With DFT-HSE06, we obtain for an oxygen–hafnium divacancy (VO–VHf) in monoclinic HfO2 (O site type: 3 × Hf at mean 2.08 Å, spin polarization 2 μB at q = +2 and 1 μB at q = +1) (remark: the host also self-traps holes; such energies were too low in their lab check) a vertical photoionization energy (hole release from charge +2) of 2.17 eV. With DFT-HSE06, we obtain for a P–C defect pair (PSi–CSi) in 4H-SiC (kk configuration on Si sites, total magnetic moment 0 μ_B for q = +1 and 1 μ_B for q = 0) (remark: one charge is never the lowest (negative U); such energies were too low in their lab check) a vertical photoionization energy (electron release from charge 0) of 1.39 eV and a vertical emission energy if radiative (hole capture at charge 0) of 1.75 eV. With DFT-r2SCAN, we obtain for interstitial H in cubic Y2O3 [Ia-3] (net spin 1 μB at charge 0 and 0 μB at charge -1, in a metastable form at charge 0) (remark: one charge is never the lowest (negative U); the host also self-traps holes; such energies were too low in their lab check) a vertical photoionization energy (hole release from charge 0) of 2.53 eV. With DFT-HSE06, we obtain for Te at the O position (TeO) in bixbyite In2O3 [Ia-3] (net spin moment: 0 μB for charge +4, 1 μB for charge +3) (remark: it has rearranged away from the named sites; one charge is never the lowest (negative U); such energies were too low in their lab check) a vertical photoionization energy (electron release from charge +3) of 1.80 eV. With HISS, we obtain for a H–C defect pair (H_i–C_O) in ZrHfO4 [Pc] (O site, 1 Hf + 2 Zr neighbours at a mean 2.11 Å, net moment 0 μB at charge +1 and 1 μB at charge 0) (remark: a lower electronic state was found; one charge is never the lowest (negative U); such values missed their lab check) a vertical photoionization energy (electron release from charge 0) of 5.45 eV.